Calculated properties

compound & case & method & remark & b-axis relative permittivity between −1 and +1 MV/cm & induced polarisation along the b axis at 1 MV/cm, in the stiffer sense [μC/cm2] & energy storage density at 1 MV/cm along b, in the stiffer direction [J/cm³] & P(1 MV/cm) − P(0) along the softer sense of b [μC/cm2] & energy-storage density W at E = 1 MV/cm (E ∥ b, softer polarity) [J/cm³] \\
\hline
perovskite BaTiO3 with 2 K at Ba sites and 2 Ta at Ti sites among 8 formula units & 1 SQS, σ = 0, Cm, a_pc ≤ b_pc ≤ c_pc, monodomain, 0 K, clamped lattice & PBEsol & the same calculation in r2SCAN+rVV10 missed its lab check; the cell is polar, so this may be a frozen ferroelectric's response & 74.4 & 5.59 & 2.65 & 7.42 & 3.83 \\